Formula & Case & Theory & Remark & Mean ICOHP per S–Cu bond, added S with 4 Cu neighbours [eV] & Mean S-Cu bond order (ICOBI) for added S bonded to 4 Cu \\
\hline
initially bare Cu(100), after adsorbing 3.9 S per nm² & 1.01 nm² cell & r2SCAN+rVV10 & from a provisional projection & -2.00 & 0.29 \\